Calculated properties

Q: What does optB88-vdW//rev-vdW-DF2 give for the dissociation of adsorbed AlH(CH₃)₂ into adsorbed AlH(CH₃) and CH₃ on the Al-terminated RuAl(100) surface (remark: the same calculation in rev-vdW-DF2 missed its lab check; the saddle has no imaginary mode on a rigid slab)?
A: The forward activation barrier from the adsorbed reactant is 0.65 eV and the ETS relative to the gas-phase reactant is -1.32 eV.

Q: What does RPBE give for Ta substituting for Al at the Σ5 (210)[001] symmetric tilt grain boundary in L1_2-Al₃Sc (one solute per 1.12 nm² of boundary area) (remark: not checked against measurements)?
A: The change in ideal work of separation per segregant atom, Rice-Wang thermodynamic model, segregant at its most favourable site on either fracture surface (negative if embrittling) is 0.32 eV.

Q: What does scalar-relativistic ωB97M-V give for the Sc–Rb pair (neutral atoms, isolated) (most stable electronic state found, E = 0 for the dissociated atoms) (remark: not checked against measurements)?
A: The pair interaction energy at an interatomic distance of 2 Å is 4.202 eV, the pair interaction energy at an interatomic distance of 2.2 Å is 2.234 eV, the pair interaction energy at an interatomic distance of 2.4 Å is 1.250 eV, the pair interaction energy at an interatomic distance of 2.6 Å is 0.722 eV, the pair interaction energy at an interatomic distance of 2.8 Å is 0.419 eV and the pair interaction energy at an interatomic distance of 3 Å is 0.251 eV.

Task: estimate the PBEsol result for substitutional Rh on the W site at the 1/2⟨111⟩ screw dislocation in W (Im-3m, cubic) (dislocation with b = 1/2⟨111⟩ lying along ⟨111⟩, defect–image distance 8.2 Å along the line).
Answer: Rh nearest-neighbour distance in bulk 2.75 Å and q_Löwdin(Rh), bulk 0.24 e

Task: estimate the HSE06 (relaxed in HSE06) result for N_O in amorphous In-Ga-Zn-O (In:Ga:Zn = 3:2:1) (O site originally coordinated by two Ga (1.86, 1.95 Å) and one In (2.15 Å), Fermi level at the CBM, referenced to ½N₂ and ½O₂) (remark: a learned potential made the glass; not checked against measurements, and a related check on crystals missed; one site in one model).
Answer: energy of formation for charge state +1 5.10 eV, energy of formation for charge state 0 4.35 eV and energy of formation for charge state -1 3.80 eV

Q: What does r2SCAN+rVV10//rev-vdW-DF2 give for IrO(CH₂CHCHCH₂)_ads on iridium (111) (remark: the same calculation in rev-vdW-DF2 missed its lab check)?
A: The formation energy taking Ir(s), CH₄(g), H₂O(g) and H₂(g) as the reference states is 4.37 eV.

Task: estimate the PBEsol + Boltzmann transport result for fcc iridium (100) surface beneath a thin melt-quenched layer of TiN (44 atoms/nm² layer, averaged over 2 samples, 118 Å² surface cell) (remark: the same calculation in r2SCAN missed its lab check; a learned potential made the layer; so thin a layer can crystallize, which makes the result depend on the cell).
Answer: complement of the specularity parameter, 1 - p (0 for specular scattering) 0.681 and thickness-normalized surface resistivity contribution, Δρ·t per surface, thick film 5.00 μΩ cm nm

Task: estimate the harmonic transition-state theory on rev-vdW-DF2 result for the reaction CH3CHCHC(CH3)O* → CH3CCHC(CH3)O* + H* on Al/Ni-terminated NiAl(110) (remark: this method missed its lab check on barriers).
Answer: log10(k1/s⁻¹), forward step, T = 200 °C 5.5, log10(k1/s⁻¹), forward step, T = 300 °C 6.9, log10(k1/s⁻¹), forward step, T = 400 °C 7.9, log10 of the reverse rate constant in s⁻¹ at 300 °C, per site at unit coverages 8.7 and log10 of the probability of reaction per surface impingement from the gas at 300 °C -1.0

Task: estimate the RPBE//rev-vdW-DF2 result for the reaction HCOOH* → HCOO* + H* on Ru(0001) precovered with 9.8 CO per nm² (1.02 nm² cell).
Answer: forward activation barrier from the adsorbed reactant 1.05 eV, activation barrier for the back reaction starting from separately adsorbed products 1.03 eV and difference in gas-referenced transition-state energy between the covered and clean surfaces (covered − clean) 0.76 eV

Task: estimate the HSE06 result for wurtzite GaN with Zn on 8.33% of the cation sites and O on 8.33% of the anion sites (stress-free, one quasi-random Ga44Zn4N44O4 cell) (remark: the same calculation in r2SCAN+rVV10 missed its lab check).
Answer: ordinary component of the high-frequency dielectric tensor, E ⊥ c 4.98 and high-frequency dielectric constant parallel to the c axis 5.12

Task: estimate the r2SCAN with HSE06 band edges result for interstitial B in wurtzite GaN (P63mc) (remark: a lower state may be missing; a charge may not be stable; an unsure finite-size correction; the host's gap may be too narrow).
Answer: transition level (+1/+3) above Ev 1.86 eV and transition level (+1/+3) below Ec 1.35 eV

Task: estimate the LAK on r2SCAN geometries result for a Zn atom (bonded to 4 O; 2.37 Å from the defect) at interstitial H (charge +1; as a hydroxyl; nearest metals Zn at 2.4 Å, In at 2.4 Å, In at 2.7 Å, In at 2.8 Å and In at 3.0 Å) in amorphous In-Ga-Zn oxide (In:Ga:Zn = 4:2:3) (remark: such values missed their lab check; a learned potential made the glass).
Answer: ⁶⁷Zn quadrupolar coupling constant C_Q 28.8 MHz

Q: What does LDA give for a periodic (001) heterostructure of alternating SrTiO₃ and BaTiO₃ perovskite layers (1 and 3 cation planes in turn, stress-free, space group Cm, pseudocubic axes a ≤ b) (remark: the same calculation in PBEsol on the r2SCAN+rVV10 structure missed its lab check)?
A: The high-frequency dielectric constant along a is 6.31, the ε^∞_bb is 6.31 and the high-frequency dielectric constant along c is 6.35.

Q: What does r2SCAN give for an O atom (of a hydroxyl; neighbours In at 2.18 Å (which has 6 O), In at 2.23 Å (6 O), In at 2.30 Å (5 O); H at 0.994 Å; 0.99 Å from the defect) at interstitial H (charge -1; as a hydroxyl; nearest metals In at 2.7 Å, In at 2.7 Å, In at 2.7 Å, In at 2.8 Å and In at 2.9 Å) in amorphous oxide of In and Ga in the atomic ratio 3:1 (remark: not checked against measurements; a learned potential made the glass; it may ionize in a larger cell; metals trap two of the electrons, and in HSE06 such forms are almost never as stable as charge +1; without the cell's charged background, about 0.2 eV higher per unit of positive charge; with the core hole its sign may differ)?
A: The initial-state oxygen 1s core-electron binding energy minus its mean value in the film without defects is 0.54 eV and the initial-state O 1s core-level binding energy shift relative to the same atom in the defect-free structure is 0.42 eV.

Task: estimate the B2GP-PLYP-D3(BJ)//ωB97X-D3(BJ) result for the gas-phase ion-pair formation e⁻ + SiH3Me → SiH3⁺ + CH3⁻ + e⁻ (remark: not checked against measurements).
Answer: thermochemical threshold at 0 K 11.74 eV

Task: estimate the r2SCAN+rVV10 result for a free-standing (0001) film of 6 cation layers cut from wurtzite (P63mc) AlN (2×2 cell, with 4 × (OH⁻ added on the positive face and H⁺ added on the negative face) per 33 Å² cell) (remark: not checked against measurements; unsure, as the film's gap is nearly or fully closed in r2SCAN+rVV10; includes the effect of the field from its faces' net charge).
Answer: slab energy in excess of the bulk crystal and free H₂O at 0 K, divided by the total area of both surfaces -0.230 J m⁻², E − E(bulk P63mc wurtzite + free H₂O) at 0 K -39.8 meV per cation and ΔE_rxn per pair of charges added to the faces (clean-slab reference, H₂O consumed, exothermic if negative) -4.402 eV

Task: estimate the ωB97X-D3(BJ) result for gaseous Si(NCO)2⁺ (doublet, cation of: bis(isocyanato)silicon).
Answer: distance from the silicon centre to a ligand nitrogen atom 1.636 Å and angle subtended at Si by two N atoms 117 °

Q: What does LAK on r2SCAN geometries give for a Zn atom (bonded to 4 O; to 5 O without the defect; 3.75 Å from the defect) at interstitial H (charge -1; as H on metal; nearest metals Zn at 1.7 Å, In at 1.9 Å, Zn at 2.8 Å, Zn at 2.9 Å and Zn at 3.2 Å) in amorphous In-Ga-Zn oxide (In:Ga:Zn = 1:3:6) (remark: such values missed their lab check; a learned potential made the glass; usually not the lowest form at this charge)?
A: The ⁶⁷Zn quadrupolar coupling constant C_Q is -17.3 MHz.

Task: estimate the r2SCAN with semicore states result for a Zn atom (bonded to 4 O at 1.92 to 2.05 Å) (the lower in coupling of 2 such) in amorphous oxide of Ga and Zn in the atomic ratio 1:1 (non-defective cell, melt-quench realization 1) (remark: such values missed their lab check; a learned potential made the glass).
Answer: ⁶⁷Zn quadrupolar coupling constant C_Q -20.5 MHz

Q: What does CCSD(T)//ωB97X-D3(BJ) give for the production of OH⁻ plus SiOF by dissociative attachment of a free electron to vapor-phase SiOF(OH) (remark: not checked against measurements)?
A: The thermochemical threshold at 0 K is 3.59 eV.

Q: What does ωB97M-V//r2SCAN+rVV10 give for the reaction Al(CH3)2* + F* + CH4(g) → Al(CH3)3* + HF(g) at a top Al atom (originally bonded to 5 F) on a-AlF₃ (in-plane supercell area: 1.39 nm2) (remark: not checked against measurements; a state may be metastable; one site of one small amorphous model)?
A: The energy change on ligand uptake is 2.94 eV.

Q: What does rev-vdW-DF2//r2SCAN+rVV10 give for B2H6 adsorbed on Ge(100)-(2×1), with one H on each dimer atom (coverage 0.78 per nm², intact) (remark: not checked against measurements)?
A: The ΔE_ads (negative means binding) is -0.20 eV.

Task: estimate the r2SCAN+rVV10 result for an isolated slab with 6 metal-atom layers built from bulk P21/c ZrO₂ in the (010) orientation (each surface carrying 3 added H₂O per 27 Å²) (remark: not checked against measurements).
Answer: total energy referenced to the bulk monoclinic (P21/c) crystal and isolated H₂O molecules at T = 0 K -161.7 meV per cation

Q: What does transition-state theory on rev-vdW-DF2//r2SCAN+rVV10 give for the reaction Si-H* + GeCl4 → Si-Cl* + GeHCl3 on 2×1-reconstructed Si(100) with both atoms of each dimer terminated by one H apiece (1.18 nm² slab cell, gas phase at 10 Pa) (remark: this method missed its lab check on sticking probabilities)?
A: The Arrhenius activation energy referenced to the adsorbed state at 250 °C is 1.19 eV, the log10 of the first-order rate constant for reaction of the adsorbed species, in s⁻¹, at 250 °C is 1.0, the common logarithm of the rate coefficient for the reverse process (per second) at 250 °C is -2.6 and the base-10 logarithm of the reactive sticking coefficient, 250 °C is -12.8.